DFT results

Task: estimate the r²SCAN result for AuRhSb4 (space group P21/c, No. 14).
Answer: ε2^inter(3 eV) 21 and ε2^inter(5 eV) 7.4

Q: What does r²SCAN give for Cu7Mg2Y3 (space group R-3m, No. 166)?
A: The ε2^inter(0.5 eV) is 120, the ε2^inter(0.75 eV) is 53, the ε2^inter(1 eV) is 36, the ε2^inter(1.25 eV) is 25, the ε2^inter(1.5 eV) is 18 and the ε2^inter(2 eV) is 11.

Task: estimate the r²SCAN result for Ni2La (space group P6/mmm, No. 191).
Answer: ε2^inter(0.5 eV) 54, ε2^inter(0.75 eV) 36, ε2^inter(1 eV) 31, ε2^inter(1.25 eV) 30, ε2^inter(1.5 eV) 34 and ε2^inter(2 eV) 25

Q: What does r²SCAN give for Al2Au3Pd2 (space group C2/m, No. 12)?
A: The ε2^inter(0.5 eV) is 42, the ε2^inter(0.75 eV) is 42, the ε2^inter(1 eV) is 31, the ε2^inter(1.25 eV) is 22, the ε2^inter(1.5 eV) is 14 and the ε2^inter(2 eV) is 9.1.